First-principles data

PBEsol run on MnSbTe (001) (space group No. 14), film 5.9 angstroms in thickness finished: surface energy = 0.5 J/m²
PET-OMat-S (machine-learned potential) run on ScRuPtSn (space group I-4m2), (100) surface, 10.7 Å film finished: surface energy = 1.4 J/m²
HSE06 run on CoZrGe (010) (space group No. 62), film 5.8 angstroms in thickness (remark: doubtful: it includes the strain energy of another functional's geometry) finished: surface energy = 2.2 J/m²
PET-OMat-S (machine-learned potential) run on Rh4PtGa5 (space group P4/mmm), (110) surface, 6.2 Å film finished: surface energy = 1.1 J/m²
vdW-DF2 run on NiRh5 (110) (space group No. 123), film 3.8 angstroms in thickness (remark: doubtful: it includes the strain energy of another functional's geometry) finished: surface energy = 1.8 J/m²
r2SCAN+SOC run on RhAl8 (space group I4/mmm), (100) surface, 8.4 Å film finished: surface energy = 1.1 J/m²
r²SCAN run on AuHf4C2P (11-20) (space group No. 187), film 5.0 angstroms in thickness finished: surface energy = 2.3 J/m²
r²SCAN run on RhPt5 (space group Cmmm), (100) surface, 7.8 Å film finished: surface energy = 2.1 J/m²
r²SCAN run on Rb2VCl3F (space group Immm), (100) surface, 6.3 Å film (remark: not the ground state) finished: surface energy = 0.4 J/m²
MACE-MPA-0 (machine-learned potential) run on ZnNiRhHf (100) (space group No. 119), film 8.1 angstroms in thickness finished: surface energy = 1.6 J/m²
HISS+SOC run on MoNb3Ta (010) (space group No. 2), film 10.3 angstroms in thickness (remark: doubtful: it includes the strain energy of another functional's geometry) finished: surface energy = 2.7 J/m²
r2SCAN+D3(BJ)-ATM run on U3Si (space group I4/mcm), (101) surface, 9.7 Å film (remark: doubtful: it includes the strain energy of another functional's geometry) finished: surface energy = 2.1 J/m²
PBEsol run on AuIr2Y3Mg3 (10-10) (space group No. 189), film 6.4 angstroms in thickness finished: surface energy = 1.4 J/m²
HSE06 run on ordered In0.8Ga0.2As (100) (space group No. 82), film 4.7 angstroms in thickness (remark: doubtful: it includes the strain energy of another functional's geometry) finished: surface energy = 0.9 J/m²
PBEsol run on AlRh5Ti4 (110) (space group No. 123), film 6.2 angstroms in thickness finished: surface energy = 2.2 J/m²
N12 run on In3Rh2La2 (100) (space group No. 12), film 14.1 angstroms in thickness (remark: doubtful: it includes the strain energy of another functional's geometry) finished: surface energy = 1.1 J/m²
LDA run on CuAg9 (110) (space group No. 47), film 4.6 angstroms in thickness (remark: doubtful: it includes the strain energy of another functional's geometry) finished: surface energy = 1.4 J/m²
r²SCAN run on AgCu3 (space group P4/mmm), (110) surface, 9.5 Å film finished: surface energy = 1.4 J/m²
PBEsol run on HgCaBr2 (11-20) (space group No. 166), film 6.2 angstroms in thickness finished: surface energy = 0.3 J/m²
r²SCAN run on Co2La2Mg (010) (space group No. 12), film 11.4 angstroms in thickness finished: surface energy = 0.9 J/m²
PBEsol run on Pd5Ag3 (space group Fmmm), (110) surface, 11.4 Å film finished: surface energy = 1.4 J/m²
PBEsol run on FeTi3N (110) (space group No. 63), film 5.7 angstroms in thickness finished: surface energy = 2.4 J/m²
PBEsol run on AlZn4Cu4 (100) (space group No. 139), film 7.8 angstroms in thickness finished: surface energy = 1.5 J/m²
HSE06 run on TaFr2OCl5 (100) (space group No. 107), film 14.2 angstroms in thickness finished: surface energy = 0.1 J/m²
HSE06 run on OsHfAs (10-10) (space group No. 189), film 22.5 angstroms in thickness (remark: doubtful: it includes the strain energy of another functional's geometry) finished: surface energy = 2.3 J/m²
MEAM (force field) run on Al3Ni5 (100) (space group No. 55), film 9.9 angstroms in thickness finished: surface energy = 1.9 J/m²
HSEsol run on AuPd3Cr (110) (space group No. 15), film 8.6 angstroms in thickness (remark: not the ground state; doubtful: it includes the strain energy of another functional's geometry) finished: surface energy = 1.6 J/m²
HSEsol run on MgSrGe3 (001) (space group No. 63), film 6.1 angstroms in thickness (remark: doubtful: it includes the strain energy of another functional's geometry) finished: surface energy = 0.8 J/m²
MACE-MPA-0 (machine-learned potential) run on FeMnTa2 (110) (space group No. 123), film 4.3 angstroms in thickness finished: surface energy = 2.3 J/m²
r²SCAN run on Ga3RhSr (100) (space group No. 107), film 13.0 angstroms in thickness (remark: doubtful: the cell's symmetry or starting geometry may have kept it from a lower structure) finished: surface energy = 1.0 J/m²
PBEsol run on Ir5Cr (110) (space group No. 38), film 5.7 angstroms in thickness (remark: doubtful) finished: surface energy = 3.3 J/m²
SevenNet-l3i5 (machine-learned potential) run on ZnW4Ta5 (101) (space group No. 123), film 6.3 angstroms in thickness finished: surface energy = 3.2 J/m²